Computed values

With PET-OMat-S (machine-learned potential), we obtain for the (100) face of O6 Sr2 Ti1 Zr1 (I4/m) (11.4 Å film) a surface energy γ of 0.9 J/m2.

With PBE0, we obtain for a neutral N antisite on the Al site (NAl) (next to 1 C and 3 N) in Al6 C3 N2 (R3̄m) (33-atom cell) a computed largest energy gap near the Fermi level of 2.331 eV and a computed energy of the lowest unoccupied state relative to the highest occupied state of 2.331 eV.